Computed values

TlHf$_2$C MAX phase by DFT (PBEsol) => density of states within about 0.2 eV of the Fermi energy 0.259 states/eV per atom
FeCo4Al5 in P4/mmm, (110) surface, 4.0 Å film by DFT (r2SCAN) => density of states within about 0.2 eV of the Fermi energy 0.524 states/eV per atom, DOS spin polarization near E$_F$ -16.33 %, maximum local spin moment 2.650 Bohr magnetons
CuFe$_2$Zr$_3$ in P4/mmm by hybrid DFT (HSE06) => density of states within about 0.2 eV of the Fermi energy 0.425 states/eV per atom
VNiGa2 in P4/mmm, (110) surface, 7.7 Å film by vdW-DF3-opt1 => density of states within about 0.2 eV of the Fermi energy 0.713 states/eV per atom